Simulation summary

Calculations on a Cu$_{3}$AsSe$_{3}$S(1 1 0) slab [Cm, #8] (Cu-terminated, with Se and Cu beneath) with r²SCAN yield a work function of 4.53 eV.
With r²SCAN, we obtain for a ZnMnCrS$_{4}$(0 1 1) slab [Imma, #74] (Zn-terminated, with 3 S beneath) a work function of 5.79 eV.